{"compound": "a-InGaZnO4 (low density, 5.24 g/cc)", "system": "Ga atom (neighbours O at 1.84, 1.85 and 1.85 Å; H at 1.67 Å; nearest metal Zn at 2.86 Å; 1.67 Å from the defect) at an O vacancy holding one H (charge 0; as H on metal; the missing O was bonded to 2 Ga and 1 Zn; nearest metals Ga at 2.1 Å, Ga at 2.5 Å, Zn at 2.7 Å, Ga at 3.4 Å and In at 3.4 Å)", "method": "HSE06 on r2SCAN geometries", "remark": "a learned potential made the glass; this form is never the stable one in HSE06", "site-projected s spin magnetisation (PAW sphere) [electrons]": 0.016, "spin-up minus spin-down p occupancy of the atom's PAW sphere [electrons]": 0.023, "nd↑ − nd↓ in the atom's PAW sphere [electrons]": 0.004}
{"compound": "amorphous GaZnO_x (Ga/Zn = 1/1)", "system": "O atom (neighbours Ga at 1.88 Å (which has 4 O), Ga at 1.92 Å (3 O), Ga at 2.04 Å (5 O); 3.17 Å from the defect) at an O vacancy holding one H (charge 0; as H on metal; the missing O was bonded to 1 Ga and 2 Zn; nearest metals Zn at 1.6 Å, Ga at 1.9 Å, Zn at 1.9 Å, Ga at 3.3 Å and Ga at 3.4 Å)", "method": "r²SCAN", "remark": "a learned potential made the glass; this form is never the stable one in HSE06", "site-projected s spin magnetisation (PAW sphere) [electrons]": 0.005, "spin-up minus spin-down p occupancy of the atom's PAW sphere [electrons]": 0.049}
{"compound": "amorphous InGaO_x (In/Ga = 1/5)", "system": "Ga atom (neighbours O at 1.78, 1.79 and 1.87 Å; nearest metal Ga at 2.73 Å; 1.78 Å from the defect) at an O vacancy with one H 3.9 Å away (charge 0; as H on metal; the missing O was bonded to 1 In and 2 Ga; the metals nearest to the vacant site are Ga at 1.8 Å, In at 1.8 Å, Ga at 2.3 Å, In at 3.3 Å and Ga at 3.5 Å)", "method": "r²SCAN", "remark": "a learned potential made the glass; this form is never the stable one in HSE06", "site-projected s spin magnetisation (PAW sphere) [electrons]": 0.024, "spin-up minus spin-down p occupancy of the atom's PAW sphere [electrons]": 0.052, "nd↑ − nd↓ in the atom's PAW sphere [electrons]": 0.018}
{"compound": "amorphous GaZnO_x (Ga/Zn = 5/1)", "system": "O atom (neighbours Ga at 1.86 Å (which has 4 O), Ga at 1.99 Å (3 O), Ga at 2.15 Å (5 O), Ga at 2.20 Å (5 O); 3.99 Å from the defect) at an O vacancy holding one H (charge 0; as H on metal; the missing O was bonded to 2 Ga and 1 Zn; nearest metals Ga at 1.6 Å, Zn at 2.1 Å, Ga at 2.8 Å, Ga at 3.1 Å and Ga at 3.2 Å)", "method": "r²SCAN", "remark": "a learned potential made the glass; this form is never the stable one in HSE06", "site-projected s spin magnetisation (PAW sphere) [electrons]": 0.009, "spin-up minus spin-down p occupancy of the atom's PAW sphere [electrons]": 0.047}
{"compound": "amorphous In-Ga-Zn oxide (In:Ga:Zn = 1:4:1)", "system": "In atom (neighbours O at 2.04, 2.06, 2.17, 2.22 and 2.57 Å; nearest metal Ga at 3.23 Å; 4.25 Å from the defect) at an O vacancy holding one H (charge 0; as H on metal; the missing O was bonded to 1 In, 1 Ga and 1 Zn; nearest metals In at 1.9 Å, Ga at 1.9 Å, Zn at 2.3 Å, Ga at 3.5 Å and Ga at 3.7 Å)", "method": "LAK on r2SCAN geometries", "remark": "a learned potential made the glass; it may ionize in a larger cell; this form is never the stable one in HSE06", "site-projected s spin magnetisation (PAW sphere) [electrons]": 0.026, "spin-up minus spin-down p occupancy of the atom's PAW sphere [electrons]": 0.001, "nd↑ − nd↓ in the atom's PAW sphere [electrons]": -0.001}
{"compound": "amorphous In-Ga-Zn oxide (In:Ga:Zn = 1:3:6)", "system": "Ga atom (neighbours O at 1.83, 1.85, 1.87 and 1.97 Å; nearest metal In at 3.00 Å; 5.9 Å from the defect) at an O vacancy holding one H (charge 0; as H on metal; the missing O was bonded to 4 Zn; nearest metals Zn at 1.8 Å, Zn at 2.2 Å, Zn at 2.8 Å, Zn at 2.9 Å and In at 3.4 Å)", "method": "HSE06 on r2SCAN geometries", "remark": "a learned potential made the glass; it may ionize in a larger cell; this form is never the stable one in HSE06", "site-projected s spin magnetisation (PAW sphere) [electrons]": 0.003, "spin-up minus spin-down p occupancy of the atom's PAW sphere [electrons]": 0.003, "nd↑ − nd↓ in the atom's PAW sphere [electrons]": 0.001}
{"compound": "amorphous Ga2O3", "system": "H atom (neighbours Ga at 1.56 Å (which has 3 O); nearest O at 2.51 and 2.71 Å) at an O vacancy holding one H (charge 0; as H on metal; the missing O was bonded to 3 Ga; nearest metals Ga at 1.7 Å, Ga at 2.5 Å, Ga at 2.7 Å, Ga at 3.2 Å and Ga at 3.7 Å)", "method": "HSE06 on r2SCAN geometries", "remark": "a learned potential made the glass; this form is never the stable one in HSE06", "site-projected s spin magnetisation (PAW sphere) [electrons]": 0.004}
{"compound": "amorphous oxide with a metal composition of In:Ga:Zn = 4:2:3", "system": "In atom (neighbours O at 2.09, 2.10, 2.11, 2.23 and 2.38 Å; nearest metal In at 3.33 Å; 7.32 Å from the defect) at an O vacancy holding one H (charge 0; as H on metal; the missing O was bonded to 3 In; nearest metals In at 2.1 Å, In at 2.2 Å, In at 2.3 Å, Ga at 3.0 Å and Zn at 3.4 Å)", "method": "r²SCAN", "remark": "a learned potential made the glass; it may ionize in a larger cell; this form is never the stable one in HSE06", "site-projected s spin magnetisation (PAW sphere) [electrons]": 0.003, "spin-up minus spin-down p occupancy of the atom's PAW sphere [electrons]": 0.000, "nd↑ − nd↓ in the atom's PAW sphere [electrons]": 0.000}
{"compound": "amorphous oxide with a metal composition of In:Ga:Zn = 5:1:3", "system": "In atom (neighbours O at 2.13, 2.18, 2.19, 2.20 and 2.60 Å; nearest metal Zn at 3.06 Å; 2.04 Å from the defect) with the most spin in its sphere at an O vacancy with one H 2.4 Å away (charge 0; as H on metal; the missing O was bonded to 2 In, 1 Ga and 1 Zn; the metals nearest to the vacant site are In at 2.0 Å, In at 2.0 Å, In at 2.6 Å, In at 3.3 Å and Ga at 3.5 Å)", "method": "LAK on r2SCAN geometries", "remark": "a learned potential made the glass; the structure isn't a minimum in HSE06; it may ionize in a larger cell; this form is never the stable one in HSE06", "site-projected s spin magnetisation (PAW sphere) [electrons]": 0.098, "spin-up minus spin-down p occupancy of the atom's PAW sphere [electrons]": 0.050, "nd↑ − nd↓ in the atom's PAW sphere [electrons]": 0.005}
{"compound": "amorphous GaZnO_x (Ga/Zn = 1/2)", "system": "O atom (neighbours Ga at 1.83 Å (which has 3 O), Ga at 1.88 Å (5 O), Zn at 2.01 Å (4 O); 2.88 Å from the defect) at an O vacancy holding one H (charge 0; as H on metal; the missing O was bonded to 3 Ga; nearest metals Ga at 1.7 Å, Ga at 1.9 Å, Ga at 2.3 Å, Zn at 3.4 Å and Zn at 3.7 Å)", "method": "r²SCAN", "remark": "a learned potential made the glass; it may ionize in a larger cell; this form is never the stable one in HSE06", "site-projected s spin magnetisation (PAW sphere) [electrons]": 0.010, "spin-up minus spin-down p occupancy of the atom's PAW sphere [electrons]": 0.035}
{"compound": "amorphous In-Ga-Zn oxide (In:Ga:Zn = 1:1:4)", "system": "O atom (neighbours Zn at 1.90 Å (which has 4 O), Zn at 1.95 Å (4 O), Zn at 1.97 Å (4 O), Zn at 2.10 Å (4 O); 3.32 Å from the defect) at an O vacancy with one H 2.2 Å away (charge 0; as H on metal; the missing O was bonded to 4 Zn; the metals nearest to the vacant site are Zn at 1.5 Å, Zn at 2.3 Å, Zn at 2.9 Å, Zn at 3.1 Å and Zn at 3.2 Å)", "method": "LAK on r2SCAN geometries", "remark": "a learned potential made the glass; it may ionize in a larger cell; this form is never the stable one in HSE06", "site-projected s spin magnetisation (PAW sphere) [electrons]": 0.005, "spin-up minus spin-down p occupancy of the atom's PAW sphere [electrons]": 0.035}
{"compound": "amorphous InGaO_x (In/Ga = 3/1)", "system": "O atom (neighbours In at 2.06 Å (which has 5 O), In at 2.07 Å (5 O), In at 2.14 Å (5 O); 1.8 Å from the defect) at an O vacancy with one H 3.2 Å away (charge 0; as H on metal; the missing O was bonded to 4 In; the metals nearest to the vacant site are In at 1.9 Å, In at 2.0 Å, In at 2.4 Å, In at 3.8 Å and In at 3.8 Å)", "method": "r²SCAN", "remark": "a learned potential made the glass; it may ionize in a larger cell; this form is never the stable one in HSE06", "site-projected s spin magnetisation (PAW sphere) [electrons]": 0.005, "spin-up minus spin-down p occupancy of the atom's PAW sphere [electrons]": 0.030}